Simulation summary

We ran LDA on SnSiO3 (space group Amm2) and found that its mean atomic volume is 12.7 Å³ per atom.